| compound | case | method | remark | P 2p3/2 binding energy (referenced to the vacuum level of the adsorbate-free surface, calibrated to one measured line) [eV] | P 2p3/2 BE shift from the substrate signal [eV] |
|---|---|---|---|---|---|
| bare InP (110) substrate | surface P atom (bonded to H and 3 In; 0.4 Å below the adsorbate-free surface's top heavy atom) beside the adsorbed product of the step MeOH → OMe* + H* (MeOH dissociates at a bond to H), adsorbate coverage of 0.68 per nm² | HSE06 ΔSCF on r²SCAN+rVV10 geometries | its lab check passed, but had no case like this; the product may have lower forms | 134.09 | 0.75 |